Calculated properties

Mg solute at the fcc Rh Σ5 (001) twist grain boundary, substituting on the most open Rh site, one solute atom per 0.72 nm² by r²SCAN (remark: this method missed its lab check) -> energy of the segregated solute minus that of the solute on a substitutional site in bulk Rh -0.42 eV